Fe8GeZr3 (space group R3m)
functional: r2SCAN
mean Bader basin volume (Zr): 14.1 Å³
mean Bader basin volume (Fe): 14.0 Å³
mean Bader basin volume (Ge): 18.7 Å³